compound & symmetry & case & method & remark & result \\
\hline
hydroxylated α-Al2O3(0001) surface with 15.3 bridging OH groups per nm² & - & band of the O-H stretch of OH bonded to two Al (the higher in wavenumber of 2 such; 3 modes per cell) at the reacting site before the step Ru(chd)(CO)3 → Ru(chd)(CO)2* + CO (chd = 1,3-cyclohexadiene), slab model with a cell area of 1.4 nm² & r²SCAN+rVV10 & not checked against measurements & surface-normal component of the infrared intensity per cell 36 km/mol \\
C(100)-(2×1) diamond surface bearing two H per surface dimer, one on each atom & - & etch step (*C)2(*CH)CH + NF2(g) → (*C)2(*CH)C• + NHF2(g) (NF2• taking H), lateral cell size: 1.01 nm² & transition-state theory on HSE06-D3(BJ)//r²SCAN+rVV10 with a CCSD(T) cluster correction & this method missed its lab check on barriers; semilocal DFT tends to lower or remove radicals' barriers; the products lie above the transition state & log10 of the reaction rate per free site in s⁻¹ from the gas phase at 1 Torr and 25 °C -15.6; log10 of the reaction rate per free site in s⁻¹ from the gas phase at 1 Torr and 250 °C -7.9; log10 of the reaction rate per free site in s⁻¹ from the gas phase at 1 Torr and 600 °C -3.6; log10 of the forward rate constant (s⁻¹) at 25 °C, starting from the adsorbed reactant -6.9 \\
rhodium (100) surface, bare before adsorption, with 13.9 × 10¹⁴ Br atoms/cm² adsorbed & - & removal of one surface atom as RhBr3(g), in-plane supercell area: 1.15 nm2 & rev-vdW-DF2//r²SCAN+rVV10 & not checked against measurements; a rebuilt layer, which a real surface needn't reach; an upper bound; its electronic state is in doubt; r2SCAN+rVV10's magnetism here may be an artefact & energy of removal at the most favourable site found, using surface ligands where any are needed 4.08 eV \\
clean (0001) surface of ruthenium & - & band of the C-H stretch of CH3 bonded to Ru and Si (the higher in wavenumber of 2 such; 2 modes per cell) at the reacting site before the step SiMe3* → SiMe2* + Me* (earlier: SiMe3(NMe2) dissociates at its bond to NMe2), slab model with a cell area of 1.0 nm² & GGA-PBEsol & such values missed their lab check in r2SCAN+rVV10 & intensity-weighted ⟨ν̃_harm⟩ 2958 cm^-1 \\
(101)-oriented alpha-cristobalite SiO2 with 4.9 Q3 Si-OH surface sites per nm² & - & band of the antisymmetric C-H stretch of CH3 bonded to Si (6 modes per cell) at the reacting site before the step O-SiMe3* + SiH(NMe2)3 → O-SiH(NMe2)2* + SiMe3(NMe2) (earlier: SiMe3(NMe2) binds at O-H and loses NMe2 as HNMe2), slab model with a cell area of 1.6 nm² & r²SCAN+rVV10 & such values missed their lab check in r2SCAN+rVV10 & position of the band's lowest-lying mode in the harmonic approximation 3089 cm^-1; highest harmonic frequency in the band 3098 cm^-1; harmonic vibrational wavenumber for light polarised along the surface normal 3097 cm^-1; ν̃_harm for in-plane polarised light 3091 cm^-1 \\
m-zirconium oxide & - & vanadium substituting for zirconium, charge +2, spin 1/2, about C1 symmetry, nucleus: Zr with 7 O at 2.01 to 2.32 Å, 2.15 Å from the atom with the most spin & PBEsol on HSE06 geometries & a lower, rearranged state exists & Voronoi spin population of the atom -0.010 electrons \\
ZnO (zinc(II) oxide) & - & phosphorus substituting for oxygen, net magnetization 0 μB (q = +5), 1 μB (q = +4), metastable geometry for q = +5 & DD-r²SCAN + one-dimensional multiphonon theory with HSE06 coupling & it has rearranged away from the named sites; the same atoms are lower as another defect; one charge is never the lowest (negative U); an unsure charge correction; from an extrapolated curve; near or past the s-wave limit, so it only shows fast capture; such values missed their lab check badly, and real capture can be far faster & direct multiphonon electron capture cross-section at 300 K, charge state +5 4.9e-12 cm² \\
InGaZnO4 (IGZO) & P2/m & magnesium substituting for zinc adjacent to a zinc vacancy, cation-ordered structure, total magnetic moment 1 μB for q = +1 and 0 μB for q = 0 & r²SCAN & one charge is never the lowest (negative U); the spin is unsure; from an extrapolated curve; such barriers missed their lab check, and real ones can be far lower & classical e⁻ capture barrier (CCD curve crossing, q_initial = +1) 0.01 eV; electron capture barrier from Marcus theory (initial charge state +1) 0.03 eV; classical hole capture barrier at charge 0 from the configuration coordinate diagram 0.12 eV; E_b (Marcus), hole capture, q = 0 0.14 eV \\
bare (110) surface of NiAl & - & ordered monolayer of the carboxylic acid C11H5F17O2 (R-COOH → RCOO* + ½ H2, R = 1H,1H,2H,2H-perfluorodecyl), molecules packed at 3.46 per nm², 2 to a cell & rev-vdW-DF2 & not checked against measurements & energy change per molecule on reaction of the gas with the uncoated surface (negative if energy is released) -2.16 eV; areal reaction energy ΔE/A (uncoated surface and gas as reference, ΔE < 0 favorable) -7.5 eV/nm²; bare-surface work function Φ_0 4.92 eV \\
second transition state in the aqueous cleavage of the Ti-O bond of Ti(OH)3-OTi(OH)3 (a cluster model of TiO2) by NH2OH (by its O) & - & 3 further explicit waters, etchant at 1 mol/L, a path on which the metal first binds the new group; at this point: Ti-O breaks & B3LYP-D4/C-PCM & - & Ti–O(leaving group) distance 2.829 Å; unsigned wavenumber of the imaginary mode 50 cm^-1 \\
InAlP2 & P-4m2 & Sr on Al's site, in the growth that favours it most, with chemical potentials relative to the elements of -2.39 eV for Sr and -1.25 eV for Al & r²SCAN with HSE06 band edges & not converged with the cell's size; the defect may not keep this charge in a larger cell; not checked against measurements & formation energy at the VBM for charge state +1 3.14 eV \\
TaN (tantalum mononitride) & P-62m & ruthenium in an interstitial position & RPBE on r²SCAN geometries & not checked against measurements; may not be converged with the cell's size & solution energy of Ru relative to bulk Ru 7.35 eV \\